First-principles data

Zn2Si2P3Sb in C2 by r²SCAN → formation energy -0.26 eV/atom
YSi3 in I4/mmm, Mn substituting for Y (17-fold site), substitution level 1/8 by r²SCAN → substitution energy 2.78 eV
SrIn2P2 in R-3m, (11-20) face, film 8.2 angstroms in thickness by WC → electron affinity χ 2.85 eV
ordered Hg0.5Zn0.5O in I-42d, (110) face, film 8.8 angstroms in thickness by HSE → ionization energy 7.00 eV
Tl2ZrF6 in P-3m1, (10-10) face, film 21.0 angstroms in thickness by AM05 → γ_surf 0.10 J/m^2
Zr4AuAg in P4/mmm, (110) face, film 6.9 angstroms in thickness by r²SCAN → E_vac − EF 3.74 eV
Hf3NiO in Cmcm by PBEsol+DMFT → maximum dynamically screened moment of a d shell in the paramagnetic state 0.029 μB, highest instantaneous on-site magnetic moment of the d electrons 1.064 μB, quasiparticle mass renormalisation 1.050
AsOF in Cc, Si substituting for As, 1 in 12 by rVV10 → calculated maximum bandgap in the neighbourhood of the Fermi energy 1.533 eV, calculated ε(lowest unoccupied) − ε(highest occupied) 1.533 eV
Hf3Zr2S6Se4 in P3m1, La substituting for Zr (next to 6 S), substitution level 1/6 by r2SCAN+rVV10 → calculated maximum bandgap in the neighbourhood of the Fermi energy 0.677 eV, calculated ε(lowest unoccupied) − ε(highest occupied) 0.000 eV
LuIrSn in P-62m by BEEF-vdW → density of states within about 0.2 eV of the Fermi energy 0.571 states/eV per atom
VMnFeAl in F-43m, (110) surface, 6.0 Å film by vdW-DF2 (remark: doubtful) → magnetic moment per atom 0.71 μ_B/atom
Cs2Se in Fdd2, (010) face, film 9.6 angstroms in thickness by PBEsol+D3(BJ) (remark: doubtful: it includes the strain energy of another functional's geometry) → γ_surf 0.24 J/m^2
CoPtCu4 in P-3m1, (11-20) face, film 7.8 angstroms in thickness by r²SCAN → avg. NN distance rNN 2.447 Å, height difference between the highest and lowest nuclei in the film 6.795 Å, shortest nearest-neighbor distance 2.269 Å
Y5Ir2In4 in Pbam, neutral In on the Ir site, pure-element reservoirs, 44-atom supercell by vdW-DF2 (remark: doubtful: it includes the strain energy of another functional's geometry) → formation energy E_f 2.32 eV
Ta4Ru3Al in P4/mmm, (110) face, film 4.2 angstroms in thickness by GGA-PBEsol → density of states within about 0.2 eV of the Fermi energy 1.038 states/eV per atom
YScRuAg in P4mm by HSE (remark: doubtful) → average Fermi velocity 6.350 10⁵ m/s